intermetallic YMg<sub>2</sub>Ni<sub>2</sub> (I4/mmm, no. 139) was studied in r²SCAN, where its elastic constant (C11) equals 99.9 GPa, its elastic constant (C12) equals 65.9 GPa, its elastic constant (C13) equals 59.1 GPa, its elastic constant (C33) equals 126 GPa, its elastic constant (C44) equals 15.7 GPa and its elastic constant (C66) equals 38.0 GPa.

Within r²SCAN, Ti3InGa2 (P4/mmm) is found to have an elastic constant (C11) of 212 GPa, an elastic constant (C12) of 67.0 GPa, an elastic constant (C13) of 81.4 GPa, an elastic constant (C33) of 191 GPa, an elastic constant (C44) of 99.2 GPa and an elastic constant (C66) of 50.6 GPa.

Within r2SCAN+U, barium chromium oxide (Ba<sub>5</sub>Cr<sub>5</sub>O<sub>14</sub>) (C2/m, no. 12) is found to have an elastic constant (C11) of 185 GPa, an elastic constant (C12) of 69.0 GPa, an elastic constant (C13) of 61.2 GPa, an elastic constant (C22) of 185 GPa, an elastic constant (C23) of 62.6 GPa and an elastic constant (C33) of 236 GPa.

Within r²SCAN, intermetallic Sc<sub>6</sub>Pd<sub>5</sub>Bi (Immm, no. 71) is found to have an elastic constant (C44) of 33.3 GPa, an elastic constant (C55) of 28.9 GPa and an elastic constant (C66) of 40.8 GPa.